DFT results

According to PBE+D4, Se2S (C2) has an atomic volume of 24 Å³/atom.

According to MACE-MPA-0 (machine-learned potential), As3 B5 Ga1 Sb3 (#8) has a longitudinal wave velocity of the polycrystalline aggregate of 5.276 km s⁻¹, a transverse elastic wave velocity in the polycrystal of 2.698 km s⁻¹ and a Debye characteristic temperature from elastic data of 346.6 K.

At the rVV10 level, Ge2 In1 S5 Sb1 (#156) shows a theoretical band-gap energy of 0.8 eV.

At the r2SCAN+rVV10 level, a TlSe-type thallium indium sulfide(100) slab (3.9 Å film) shows a VBM depth below vacuum of 5.9 eV.

At the HSEsol level, a neutral Si vacancy (site 3 of 4) in GeSi2 (C2/m) (72-atom cell) shows a theoretical HOMO-LUMO gap of 0.000 eV and a largest on-site spin moment of 0.193 μB.

At the PBEsol level, GeSi4 (C2/m) (remark: doubtful: it includes the strain energy of another functional's geometry) shows a heat of formation of 0.0 eV per atom.

According to SCAN, the O$_{N}$ defect (next to 3 Hf and 3 Zr) in C1 Hf1 N2 Zr2 (#156) (1 in 8) (remark: doubtful: it includes the strain energy of another functional's geometry) has a ΔE$_{sub}$ of -1.5 eV.

According to PBE0, thallium arsenic selenide (#160) has a theoretical largest energy gap near the Fermi level of 2.132 eV and a theoretical HOMO-LUMO gap of 2.132 eV. When it is measured, the band gap is 1.3 eV.

At the HSE06 level, herzenbergite (stannous sulfide) shows a theoretical band-gap energy of 1.5 eV. Experimentally, it has a band gap of 1.08 eV (orthorhombic, single crystal, 300 K, indirect, optical absorption).

At the PBEsol level, a GST-124(10$\bar{1}$1) slab (#166) (7.3 Å film) shows a WF of 4.6 eV.

At the PBE level, the (001) surface of MoCrSiGe (P21) (4.8 Å film) shows a specific surface energy of 1.6 J m⁻².

At the PET-OMat-S (machine-learned potential) level, K4 Ni1 Pt1 (#166) shows an atomic volume of 38 Å³/atom.

At the optB88-vdW level, a sheet of Bi1 C2 V1 (remark: doubtful) shows a conduction band minimum below the vacuum level of 5.2 eV.

According to SevenNet-0 (machine-learned potential), a neutral O vacancy (site 2 of 6) in Ba2SrTi3O9 (P4mm) (30-atom cell, from the pure elements) has a ΔE$_{f}$ of 4.8 eV.

At the PBE level, C3 Hf2 Zr1 (#164) shows a DOS within ~0.4 eV of E$_{F}$ of 0.147 states/eV per atom.

According to PBE, Nb2GeS (Imm2) has an avg. Fermi velocity v$_{F}$ of 3.354 10⁵ m/s.